According to r2SCAN+rVV10, a Ta3B2(110)/SnS2(0001) stack (remark: this method failed a lab check: work of separation) has an interface separation energy of 4.21 J m-2.
According to a dielectric-dependent hybrid + spin-orbit coupling, BiLuO3/LaScO3 on BiLuO3(001) has a VBM of BiLuO3 relative to LaScO3 of 0.865 eV, a calculated band gap Eg of BiLuO3 of 3.557 eV and a calculated band gap Eg of LaScO3 of 5.973 eV.
According to r2SCAN with hybrid band edges, the GaN/amorphous TiO2 interface (remark: a learned potential made the glass; this method failed a lab check: barrier for electrons) has a CBM of TiO2 relative to GaN of 0.583 eV. Experimentally, the interface of GaN with TiO2 has a conduction band offset of 0.34 eV (GaN's edge is the higher, oxidised Ti film, XPS).
At the r2SCAN+rVV10 level, a HfN(100)/Cs(100) stack shows an interface separation energy of 0.37 J m-2, a shortest interatomic distance across the interface of 3.39 Å and a V_CPD of 0.35 eV.
According to r2SCAN+rVV10 with HSE06 band edges, a Hf5Al3N(10-10) contact to K2Te(110) (remark: this method failed a lab check: a barrier's change between two metals on one substrate) has an Ec − EF at the interface of 0.09 eV and an EF − Ev at the interface of 2.69 eV.
At the r2SCAN+rVV10 with HSE06 band edges level, ZnAl2S4(111) on a SrIn2P2(0001) substrate shows a VBM of ZnAl2S4 relative to SrIn2P2 of -1.74 eV and a CBM of ZnAl2S4 relative to SrIn2P2 of 0.67 eV.
According to r2SCAN+rVV10, an Au(100) contact to WSSe monolayer (Se side down) has a work per unit area to rigidly separate the interface of 0.666 J m-2, an interlayer distance of 2.856 Å, a WF of the contact of 5.171 eV and a vacuum level change (sheet-covered minus bare surface) of -0.016 eV.
According to r2SCAN with HSE06 band edges, a NbSn2/Cd2SeTe(110) Schottky junction (remark: this method failed its lab check) has an Ec − EF at the interface of 0.12 eV and an EF − Ev at the interface of 0.97 eV.